Compound & System & Method & Remark & Lattice constant a [Å] & Lattice constant b [Å] & Lattice constant c [Å] & Volume per formula unit [Å³] & Mean bond angle at the anions that join octahedra [degrees] \\
\hline
layered Ruddlesden-Popper perovskite Sr$_4$Ti$_3$O$_{10}$ & (001) film clamped to the lattice of SrMoO3, space group Aea2, the ideal Ruddlesden-Popper cell's axes a ≤ b & DFT (LDA) & not checked against measurements & 3.919 & 3.919 & 27.390 & 210.34 & 172.7 \\